First-principles data

rev-vdW-DF2 predicts that substitutional C at the Al site 2.1 Å below the Al/Co-terminated CoAl(110) surface (C moves off-site on relaxation) (remark: this method missed its lab check on pure metals) has an energy cost of replacing one aluminum atom by carbon, relative to gaseous CH$_{4}$ less 2 H$_{2}$ and to solid aluminum of 3.96 eV and a segregation energy ΔE$_{seg}$ referenced to a like site 4.1 Å beneath the surface (negative values favour this site) of -0.86 eV.
HSE06 (partly with r²SCAN force constants) + T-matrix and Boltzmann transport predicts that substitutional Fe on the Ga site (Fe$_{Ga}$) in ZnInGaO$_{4}$ in R3m, No. 160 (ordered structural model, uncharged defects at 1 × 10²⁶ m⁻³, 5 unpaired electrons per defect, orientation-averaged) (remark: the same calculation in r2SCAN missed its lab check; leaves out scattering by the defect's spin or reorientation; the real, disordered material conducts heat much less well) has a LTC at 300 K with a 20 nm boundary MFP of 5.86 W/m-K, a LTC at 300 K with a 100 nm boundary MFP of 10.7 W/m-K and a LTC at 300 K with a 1000 nm boundary MFP of 18.1 W/m-K.
r²SCAN + T-matrix and Boltzmann transport predicts that substitutional Be on the C site (Be$_{C}$) in 3C-SiC (1×10²⁰ cm⁻³ defects in the +4 charge state, Be displaced on relaxation into an interstitial–vacancy-like pair, without phonon–carrier scattering) (remark: this method missed its lab check on dopants that give free carriers; the defect's scattering is probably a little low; may not be converged in the phonon mesh) has a lattice thermal conductivity reduction at 300 K of 54 % and an excess thermal resistivity at 300 K of 2.4 m K/kW.
r²SCAN gives non-polar orthorhombic HfO$_{2}$ (space group Pbcn) (in-plane cell vectors of the polar phase's (001) plane scaled by -3% biaxial strain, own orientation of lowest energy) (remark: not checked against measurements) an energy relative to the polar orthorhombic Pca2_1 film of -50.9 meV per formula unit.
HSE06-D3(BJ)//r²SCAN+rVV10 predicts that the reaction [C2F3O2]* + Mo(CO)6 → [C2F3O2]Mo(CO)5* + CO at a full inhibitor layer of CF3COOH (bound by CF3COOH + OH* → C2O2F3* + H2O; 3.4 per nm²), less one molecule per cell, on amorphous SiO$_{2}$ surface bearing 4.1 OH groups per nm² (surface cell area 1.45 nm²) (remark: not checked against measurements; one patch of a glass that a learned potential made; the separated products may be too high; the slab has a lower form) has a reaction energy to the fully separated products, referenced to the separated reactants of 0.90 eV.
RPBE + transition-state theory with r²SCAN vibrations gives TaSi$_{2}$ in P6$_{2}$22, No. 180 (Si excess of 0.2 at.%) (remark: the same calculation in r2SCAN missed its lab check on diffusion in compounds; a lower path may exist) an E$_{a}$(Si, ∥ c, 300 °C) for net transport, non-tracer of 3.47 eV, a log10 of the mass-transport (non-tracer) diffusion coefficient of Si along the c axis in cm²/s at 100 °C of -46.9, a log10 of the mass-transport (non-tracer) diffusion coefficient of Si along the c axis in cm²/s at 300 °C of -30.6 and a log10 of the mass-transport (non-tracer) diffusion coefficient of Si along the c axis in cm²/s at 400 °C of -26.1.
r²SCAN+rVV10 gives wurtzite GaN with B on 25% of the cation sites (stress-free, one quasi-random Ga36B12N48 cell) a calculated density of 5.848 g/cm3, an effective polar phonon frequency perpendicular to c of 600 cm⁻¹ and an effective polar phonon frequency along c of 525 cm⁻¹.
CCSD(T)//ωB97X-D3(BJ) predicts that gaseous SnClI3 (name: chlorotriiodotin) (remark: not checked against measurements) has a vertical ionization energy of 9.75 eV, an ionization energy (adiabatic) of 9.41 eV and an adiabatic electron affinity EA_ad of 2.69 eV.